Calculated properties

According to rev-vdW-DF2, the band of the O-H stretch of weakly hydrogen-bonded OH bonded to Si (the highest in wavenumber of 3 such; 2 modes per cell) at the reacting site after the step Hf-O-H* + ZrCl4 → Hf-O-ZrCl3* + HCl (earlier: HfCl4 binds at O-H and loses Cl as HCl, then H2O replaces the grafted group's Cl with OH, releasing HCl (three times)) on hydroxylated (101) face of α-cristobalite SiO2 with 4.9 OH nm⁻² present as single silanols (cell area 1.6 nm²) (remark: such values missed their lab check in r2SCAN+rVV10; the product may have lower forms) has a harmonic vibrational frequency (intensity-weighted average) of 3615 cm-1.